Computed values

When the (100) surface of TiGe2O6 (space group Pnnm) is calculated with r2SCAN, the surface formation energy is 1.03 J/m2.
When a (211)-oriented surface of ordered BeSe0.25S0.75 (space group P-43m) is calculated with r2SCAN+rVV10, the surface formation energy is 1.19 J/m2.
When a (10-1)-oriented surface of C2NbTi2 (space group C2/c) is calculated with r2SCAN, the surface formation energy is 2.02 J/m2.
When a (001)-oriented surface of NaPrSe3Sn (space group Imm2) is calculated with r2SCAN+rVV10 (remark: may be polar), the surface formation energy is 0.47 J/m2.
When a (0001)-oriented surface of Ga3LiP4Sn (space group P3m1) is calculated with r2SCAN+rVV10 (remark: may be polar), the surface formation energy is 0.71 J/m2.
When a (01-12)-oriented surface of F2MoO2 (space group R3c) is calculated with r2SCAN, the surface formation energy is 0.22 J/m2.
We ran r2SCAN on a (210)-oriented surface of Ca5Fe2N4 (space group P4/ncc) and found that its surface formation energy is 0.91 J/m2.
We ran PBEsol on the (211) surface of Ba2SbO4 (space group I4/mmm) and found that its surface formation energy is 0.19 J/m2.
When a (10-12)-oriented surface of BaCu2NaSb2 (space group P-3m1) is calculated with r2SCAN+rVV10 (remark: perhaps lowered by a distortion), the surface formation energy is 0.54 J/m2.
When the (102) surface of ScMnPd2 (space group P4/mmm) is calculated with r2SCAN, the surface formation energy is 1.34 J/m2.
When the (110) surface of WTeI (space group F-43m) is calculated with r2SCAN+rVV10, the surface formation energy is 0.48 J/m2.
We ran r2SCAN on a (10-10)-oriented surface of BLuO3 (space group P63/m) and found that its surface formation energy is 1.38 J/m2.
We ran r2SCAN on a (100)-oriented surface of BeIn2Te4 (space group I-4) and found that its surface formation energy is 0.38 J/m2.
We ran r2SCAN on a (110)-oriented surface of AlAs2K6 (space group Ibam) and found that its surface formation energy is 0.16 J/m2.
When the (101) surface of Bi3TaO7 (space group Cmcm) is calculated with r2SCAN (remark: perhaps lowered by a distortion), the surface formation energy is 0.54 J/m2.
We ran r2SCAN on a (010)-oriented surface of CrN4Zn3 (space group Pmn21) (no spin) and found that its surface formation energy is 1.04 J/m2.
When a (101)-oriented surface of ordered HgAs1.5P0.5 (space group P212121) is calculated with r2SCAN, the surface formation energy is 0.42 J/m2.
We ran r2SCAN on a (21-30)-oriented surface of 4H-AlN and found that its surface formation energy is 2.63 J/m2.
When a (001)-oriented surface of Cl6RbV (space group C2/c) is calculated with r2SCAN+rVV10, the surface formation energy is 0.24 J/m2.
When a (011)-oriented surface of AuCsORb8 (space group Cmcm) is calculated with r2SCAN, the surface formation energy is 0.09 J/m2.
We ran r2SCAN on the (0001) surface of PbTbF5 (space group P3m1) and found that its surface formation energy is 0.27 J/m2.
When a (01-1)-oriented surface of Ba4Ge2LiN5O (space group P1) is calculated with r2SCAN, the surface formation energy is 0.55 J/m2.
When the (10-17) surface of Ta3AlC2 (space group R3m) is calculated with r2SCAN, the surface formation energy is 2.20 J/m2.
When a (011)-oriented surface of Ca2O6SmTa (space group P21) is calculated with r2SCAN, the surface formation energy is 1.34 J/m2.
We ran r2SCAN on a (100)-oriented surface of Be2O7SiY2 (space group P-421m) and found that its surface formation energy is 1.43 J/m2.
We ran r2SCAN on a (101)-oriented surface of GaInO6Te (space group P42nm) and found that its surface formation energy is 1.28 J/m2.
We ran r2SCAN on a (11-1)-oriented surface of Cs3Sb8Ta (space group C2) and found that its surface formation energy is 0.10 J/m2.
When a (100)-oriented surface of BC (space group Fm-3m) is calculated with r2SCAN (remark: perhaps lowered by a distortion), the surface formation energy is 0.80 J/m2.
We ran r2SCAN on the (11-21) surface of Mg8Cd2SeS9 (space group P3m1) and found that its surface formation energy is 0.63 J/m2.
We ran r2SCAN on a (0001)-oriented surface of LaSe5Sn3Tl (space group R3m) and found that its surface formation energy is 0.20 J/m2.
When a (116)-oriented surface of As2Ir2Sr (space group I4/mmm) is calculated with r2SCAN, the surface formation energy is 0.76 J/m2.
We ran r2SCAN on a (112)-oriented surface of PReRu (space group Pnma) and found that its surface formation energy is 2.27 J/m2.